First-principles data

glassy Al₀.₇₈Si₀.₂₂O₁.₄₄₇N₀.₁₀₉ was studied in r2SCAN+rVV10 (remark: a learned potential made the glass), where its mass density (ρ) equals 2.989 g cm⁻³, its Young modulus equals 138.006 GPa, its avg. CN of cations equals 4.397, its avg. bond length equals 1.777 Å and its energy of formation from the elements equals -2.991 eV per atom.